Calculated properties

PBEsol on r2SCAN+rVV10 geometries run on unsupported (111) nanosheet of 5 cation layers taken from the cubic P-43m polymorph of HfO2, H2O uptake: 2 per 44 Å² per face (remark: not checked against measurements; the film left that phase as it relaxed, and what it became depends on the search; sensitive to the arrangement of H) finished: absolute difference in E_vac between the top and bottom surfaces = 1.02 eV
LDA on r2SCAN+rVV10 geometries run on a free-standing (211) film of 5 cation layers cut from antipolar orthorhombic (Pbca) ZrO2, indexed on a 10.1 × 5.3 × 5.1 Å cell, with 4 H2O taken up on each face per 91 Å² cell (remark: not checked against measurements; sensitive to the arrangement of H) finished: absolute difference in E_vac between the top and bottom surfaces = 0.00 eV